Task: estimate the RPBE//r2SCAN+rVV10 result for the reaction MoO2Cl2 → MoOCl2* + O* (dissociative adsorption) on clean Al(111) (A = 1.10 nm² per surface cell) (remark: r2SCAN+rVV10 missed its lab check on barriers; a barrierless path may exist; a higher saddle may lie on the way; a lower path may exist; a structure isn't fully relaxed; other bonds change too; the saddle covers only a later part of the step).
Answer: activation barrier relative to the start of the reaction pathway 0.08 eV

Q: What does rev-vdW-DF2//r2SCAN+rVV10 give for the etch step (*O)(*Si)(*SiF)SiF + HF(g) → (*Si)(*SiF)SiF2···*OH (HF adding across the Si-O back bond; O inserted in one of its back bonds) on Si(100)-(2×1):F with one F per dimer atom (simulation cell of 1.18 nm²) (remark: r2SCAN+rVV10 missed its lab check on barriers)?
A: The barrier height ΔE‡ above the adsorbed pre-reaction complex is 1.05 eV, the transition-state energy minus the sum of the isolated reactant energies is 0.68 eV and the activation energy of the reverse reaction is 0.44 eV.

Q: What does optB88-vdW//r2SCAN+rVV10 give for the reaction OH* + BuSH → SBu* + H2O (BuSH = butanethiol) on amorphous HfO$_{2}$ with 6.7 OH per 100 Å² of surface (A = 1.19 nm² per cell) (remark: r2SCAN+rVV10 missed its lab check on barriers; a lower path may exist; one patch of a glass that a learned potential made)?
A: The barrier height measured from the adsorbed state is 0.53 eV and the transition-state level, with the zero of energy at the separated reactants is -0.64 eV.

Q: What does rev-vdW-DF2//r2SCAN+rVV10 give for the reaction SiH2(g) + Cl* → SiH2Cl* (insertion in a surface bond) at a surface Ge atom next to Si on chlorine-terminated Si(001)-2×1 surface (A = 2.36 nm² per surface cell) (remark: not checked against measurements; a higher saddle may lie on the way; a lower path may exist)?
A: The ΔE‡ (from the adsorbed state) is 1.08 eV and the reverse reaction barrier is 2.25 eV.

Task: estimate the rev-vdW-DF2//r2SCAN+rVV10 result for the reaction Ru(chd)(CO)3 → Ru(chd)(CO)2* + CO* (Ru(chd)(CO)3 = tricarbonyl(1,3-cyclohexadiene)ruthenium) on clean W(110) (A = 1.13 nm² per cell) (remark: r2SCAN+rVV10 missed its lab check on barriers).
Answer: barrier height measured from the adsorbed state 0.42 eV and transition-state level, with the zero of energy at the separated reactants -4.62 eV

Task: estimate the HSE06-D3(BJ)//r2SCAN+rVV10 result for the reaction PH2(tBu) → C4H10P* + H* (by P-H scission, with the H going to the surface's O, opening one of the surface's Si-O bonds; PH2(tBu) = (tert-butyl)phosphine) on model SiOCH: methylated a-SiO$_{2}$, 2.8 Si-CH$_{3}$ nm⁻², 1.4 OH nm⁻² (A = 1.45 nm² per cell) (remark: r2SCAN+rVV10 missed its lab check on barriers; one patch of a glass that a learned potential made; the slab may have a lower form).
Answer: barrier height measured from the adsorbed state 3.01 eV and transition-state level, with the zero of energy at the separated reactants 2.24 eV

Task: estimate the ωB97M-V//r2SCAN+rVV10 result for the etch step (*N)2(*NH)Si(NH2) + HI(g) → (*N)2(*NH)SiI + NH3(g) (HI replacing NH2) on β-Si3N4(0001) with 6.0 NH2 and 6.0 NH per nm² (1.50 nm² cell) (remark: r2SCAN+rVV10 missed its lab check on barriers; a higher saddle may lie on the way; the saddle covers only a later part of the step; the saddle may be that of another motion).
Answer: E$_{a}$ from the initial state of the path 1.90 eV and relative energy of the transition state, with the separated reactants as zero 0.74 eV

Q: What does r2SCAN+rVV10 give for the reaction NH3(g) + H* → NH2* + H2(g) (exchange with a surface group; the molecule's H atom bonds to the surface group's H atom, and the rest of the molecule stays on the surface) at a surface Al atom on otherwise clean AlN(10-10) (1.23 nm² cell) (remark: not checked against measurements; a higher saddle may lie on the way; the barrier may be largely the molecule's release from another site; the saddle covers only a later part of the step; the saddle may be that of another motion)?
A: The ΔE‡ (from the adsorbed state) is 1.05 eV, the ΔE‡ measured from the infinitely separated reactants is -1.05 eV, the ΔE‡_rev (adsorbed products) is 0.04 eV and the overall reaction barrier, maximum energy rise from any state to a subsequent state, including product desorption is 1.29 eV.

Task: estimate the rev-vdW-DF2//r2SCAN+rVV10 result for the ligand transfer F* + Si(CH3)4 → CH3* + SiF(CH3)3, which hands CH3 to a top Ga atom (originally bonded to 3 F and 2 O) on fluorine-passivated β-Ga$_{2}$O$_{3}$(010) with 11.6 fluorine atoms per nm² (surface area of 1.37 nm² per cell) (remark: r2SCAN+rVV10 missed its lab check on barriers; a lower path may exist; the surface is metastable, as it has a lower form).
Answer: barrier height measured from the adsorbed state 0.51 eV, relative energy of the transition state, with the separated reactants as zero -0.08 eV and barrier for the reverse step, starting from the adsorbed products 1.29 eV

Task: estimate the RPBE//r2SCAN+rVV10 result for the reaction Hf(NMe2)4 → Hf(NMe2)3* + NMe2* (dissociative adsorption) on TiN(100) surface, no adsorbates or surface termination groups (A = 1.16 nm² per surface cell) (remark: r2SCAN+rVV10 missed its lab check on barriers; crowded by its periodic images; its electronic state is in doubt).
Answer: ΔE‡ (from the adsorbed state) 1.29 eV, ΔE‡ measured from the infinitely separated reactants 1.97 eV, reverse reaction barrier 0.94 eV and overall energy barrier (largest rise from any state to a later one) 1.97 eV

Task: estimate the HSE06-D3(BJ)//r2SCAN+rVV10 result for the reaction SiH2* → Si* + H2(g) (elimination from an adsorbed fragment; the group's H leaves with one of its own H atoms) bridging the two atoms of one dimer (Ge and Ge) on otherwise clean germanium (001)-(2×1) surface (A = 2.56 nm² per surface cell) (remark: not checked against measurements; a higher saddle may lie on the way; the saddle covers only part of the step).
Answer: activation barrier 1.69 eV and ΔE‡_rev (adsorbed products) 0.41 eV

Task: estimate the r2SCAN+rVV10 result for the reaction OH* + AcOH → OAc* + H2O (AcOH = acetic acid) on amorphous TiO$_{2}$ with 4.1 OH per 100 Å² of surface (A = 1.46 nm² per cell) (remark: this method missed its lab check on barriers; one patch of a glass that a learned potential made).
Answer: barrier height measured from the adsorbed state 0.19 eV and transition-state level, with the zero of energy at the separated reactants -1.16 eV

Q: What does r2SCAN+rVV10 give for the reaction SiH2* → SiH* + H* (further dissociation; following SiH4 → SiH3* + H* and then SiH3* → SiH2* + H*; the grafted Si is bonded to four Mo of the surface) on bare Mo(110) (1.12 nm² cell) (remark: not checked against measurements)?
A: The activation barrier is 0.01 eV and the reverse reaction barrier is 0.20 eV.

Task: estimate the HSE06-D3(BJ)//r2SCAN+rVV10 result for the ligand transfer F* + SiCl4 → Cl* + SiFCl3, which hands Cl to a top La atom (originally bonded to 9 F; already with 2 Cl in place of as many F) on LaF3(0001) (1.33 nm² cell) (remark: r2SCAN+rVV10 missed its lab check on barriers; a higher saddle may lie on the way; other bonds change too).
Answer: barrier height measured from the adsorbed state 0.59 eV, relative energy of the transition state, with the separated reactants as zero -0.17 eV, barrier for the reverse step, starting from the adsorbed products 1.22 eV and overall activation energy with desorption included, taken as the largest climb from any state to a later one 0.75 eV

Q: What does RPBE//r2SCAN+rVV10 give for the reaction Cl* + H* → HCl(g) (recombinative desorption) at neighbouring atoms of two dimers in one row (Ge-Cl and Sn-H) on otherwise clean germanium (001)-(2×1) surface (A = 2.56 nm² per surface cell) (remark: r2SCAN+rVV10 missed its lab check on barriers)?
A: The activation barrier is 0.96 eV, the ΔE‡_rev (adsorbed products) is 0.21 eV and the overall reaction barrier, maximum energy rise from any state to a subsequent state, including product desorption is 0.96 eV.

Task: estimate the rev-vdW-DF2//r2SCAN+rVV10 result for the etch step *AlF2 + *O + HF(g) + H2O(g) → *AlF2-F + *O-H + H2O(g) (HF splitting its H-F bond over AlF2 and O, with H2O as the proton's relay) on amorphous Al$_{2}$O$_{3}$ surface with 7.2 fluorine atoms per square nanometer (Al site, starting bond distances to F/F/O/O = 1.65/1.72/1.79/1.82 Å, 1.11 nm² cell) (remark: not checked against measurements; a higher saddle may lie on the way; one patch of a glass that a learned potential made; one site of one small amorphous model; other bonds change too; the barrier may be largely the molecule's release from another site; the saddle covers only a later part of the step; the surface is metastable, as it has a lower form).
Answer: barrier height ΔE‡ above the adsorbed pre-reaction complex 0.62 eV and transition-state energy minus the sum of the isolated reactant energies -1.48 eV